DFT results

We ran MACE-MPA-0 (machine-learned potential) on Cu3Ag2Co2 (C2/m, monoclinic) and found that its lowest ω_opt(Γ) (< 0 if imaginary) is 91.83 cm⁻¹.
When a neutral Te vacancy defect (site 2 of 6) in a sheet of Ga2InTe3 (relative to the pure elements, supercell of 36 atoms) is calculated with SevenNet-0+D3(BJ) (machine-learned potential), the E_f is 1.68 eV.
We ran LDA on Ag substituting for Ni in SrCuNiP2 (I-4m2) (1 in 5) (remark: doubtful: it includes the strain energy of another functional's geometry) and found that its energy of substitution is 1.14 eV.
When a neutral F interstitial in Sn3Ge12Si (P3m1) (48-atom cell) is calculated with HSE06 (remark: doubtful: the moment doesn't fit the electron count, so bands are partly filled on this k-mesh), the net spin magnetisation per cell is 0.500 Bohr magnetons and the highest spin moment of any atom is 0.014 Bohr magnetons.
We ran AM05 on CaYAsS (R3m) (remark: doubtful) and found that its electron band mass is 0.28 m₀.
We ran r2SCAN on Ta3W5 (Im-3m) and found that its ΔE_mix vs. Im-3m W and Im-3m Ta is -102.2 meV atom⁻¹, its Hill-averaged Poisson ratio is 0.341, its longitudinal sound speed in the polycrystalline material is 4.697 km/s, its transverse acoustic velocity vT in polycrystalline form is 2.308 km/s and its elastic-constant Debye temperature TD is 303.0 K.
We ran HSE12s on Pd3La2MgAs4 (P-4m2, tetragonal) and found that its N(E) within ~0.4 eV of EF is 0.273 states/eV per atom.
We ran PBEsol on a neutral Te vacancy in Mg2TeO5 (C2/c) (48-atom cell) and found that its net spin magnetisation per cell is 6 Bohr magnetons and its highest spin moment of any atom is 1.076 Bohr magnetons.